DFT results

We ran ωB97M-V//ωB97X-D3(BJ) on the gas-phase dissociation SnCl3(dmae)⁺ (rearranged) → SnCl3 + dmae⁺ (rearranged) (dmae: 2-dimethylaminoethoxo) (remark: not checked against measurements) and found that its D(0 K) is 0.31 eV.
When the gas-phase dissociation InH2(NMe3)⁺ → InH2⁺ + NMe3 is calculated with ωB97M-V//ωB97X-D3(BJ) (remark: not checked against measurements), the D(0 K) is 2.03 eV.
When gas-phase fragmentation of the IrH$_2$Cl⁻ anion to Cl⁻ and neutral IrH$_2$ is calculated with ωB97M-V//ωB97X-D3(BJ) (remark: not checked against measurements), the D(0 K) is 2.39 eV.
We ran ωB97M-V//ωB97X-D3(BJ) on the gas-phase dissociation SeI4⁻ (rearranged) → SeI3 + I⁻ (remark: not checked against measurements) and found that its D(0 K) is 1.51 eV.
When the gas-phase dissociation Y(NH2)3⁺ → Y(NH2)2⁺ + NH2 is calculated with ωB97M-V//ωB97X-D3(BJ) (remark: not checked against measurements), the D(0 K) is 1.58 eV.
When the gas-phase dissociation ZnH(OEt)⁻ → ZnH + OEt⁻ is calculated with ωB97M-V//ωB97X-D3(BJ) (remark: not checked against measurements; the ion is at best metastable), the D(0 K) is 2.01 eV.
We ran ωB97M-V//ωB97X-D3(BJ) on the gas-phase dissociation WF5(SMe)⁺ → WF5⁺ + SMe (remark: not checked against measurements) and found that its D(0 K) is 1.94 eV.
We ran ωB97M-V//ωB97X-D3(BJ) on the gas-phase dissociation Ru(EtCp)Et(CO)⁺ → Ru(EtCp)(CO) + C2H5⁺ (remark: not checked against measurements) and found that its D(0 K) is 4.04 eV.
When the gas-phase dissociation Cr(acac)⁻ → Cr⁻ + acac (acac: acetylacetonato) is calculated with ωB97M-V//ωB97X-D3(BJ) (remark: not checked against measurements), the D(0 K) is 3.37 eV.
We ran ωB97M-V//ωB97X-D3(BJ) on the gas-phase dissociation TeH(NEtMe)⁻ (in loosely held pieces) → Te(NEtMe)⁻ + H (remark: not checked against measurements) and found that its D(0 K) is 1.57 eV.
When the gas-phase dissociation BCl2(NMe3)⁺ → BCl2⁺ + NMe3 is calculated with ωB97M-V//ωB97X-D3(BJ) (remark: not checked against measurements), the D(0 K) is 3.61 eV.
When the gas-phase dissociation CF3OCF3⁺ → CF3OCF2 + F⁺ (parent molecule: bis(trifluoromethyl) ether) is calculated with ωB97M-V//ωB97X-D3(BJ) (remark: not checked against measurements), the D(0 K) is 9.94 eV.
When the gas-phase dissociation Ni(CO)2(NCMe)⁻ → Ni(CO)(NCMe)⁻ + CO (NCMe: acetonitrile) is calculated with ωB97M-V//ωB97X-D3(BJ) (remark: not checked against measurements; the double hybrid and the other functionals disagree), the D(0 K) is 0.95 eV.
When the gas-phase dissociation WO2(NMe2)⁻ → WO(NMe2)⁻ + O is calculated with ωB97M-V//ωB97X-D3(BJ) (remark: not checked against measurements; a ground state's spin is unsure), the D(0 K) is 8.00 eV.
We ran ωB97M-V//ωB97X-D3(BJ) on the gas-phase release of a singly charged chlorine cation from Se(CF$_3$)Cl⁺ to form Se(CF$_3$) (remark: not checked against measurements) and found that its D(0 K) is 5.94 eV.
We ran ωB97M-V//ωB97X-D3(BJ) on WCl$_5$(OH)⁻(g) → WCl$_5$⁻(g) + OH(g) (remark: not checked against measurements; far from the other functionals) and found that its D(0 K) is 3.31 eV.
We ran ωB97M-V//ωB97X-D3(BJ) on gas-phase decomposition of the GeH$_3$(NCO)⁻ anion to NCO⁻ and neutral GeH$_3$ (remark: not checked against measurements) and found that its D(0 K) is 0.65 eV.
We ran ωB97M-V//ωB97X-D3(BJ) on the gas-phase dissociation InCl3⁺ → InCl2 + Cl⁺ (remark: not checked against measurements) and found that its D(0 K) is 5.66 eV.
We ran ωB97M-V//ωB97X-D3(BJ) on the gas-phase dissociation 1-C6H12⁺ → CH2CHCH2CH2CH2⁺ (rearranged) + CH3 (parent molecule: 1-hexene) (remark: not checked against measurements) and found that its D(0 K) is 1.33 eV.
When the gas-phase dissociation CoH(CO)3⁺ → Co(CO)3⁺ + H is calculated with ωB97M-V//ωB97X-D3(BJ) (remark: not checked against measurements; unsure, as CCSD(T) disagrees; the double hybrid and the other functionals disagree), the D(0 K) is 1.89 eV.
We ran ωB97M-V//ωB97X-D3(BJ) on the unimolecular decomposition of the free CHF$_2$Cl cation to F + CHFCl⁺ (remark: not checked against measurements; may be wrong, to judge by measurements) and found that its D(0 K) is 1.53 eV.
When the gas-phase dissociation TaO2⁻ → TaO⁻ + O is calculated with ωB97M-V//ωB97X-D3(BJ) (remark: not checked against measurements), the D(0 K) is 8.02 eV.
When the gas-phase dissociation ZnMe(iPr)⁺ → ZnMe + iPr⁺ is calculated with ωB97M-V//ωB97X-D3(BJ) (remark: not checked against measurements; unsure, as CCSD(T) disagrees), the D(0 K) is 1.85 eV.
We ran ωB97M-V//ωB97X-D3(BJ) on gas-phase fragmentation of the InHF⁻ anion to H⁻ and neutral InF (remark: not checked against measurements) and found that its D(0 K) is 1.95 eV.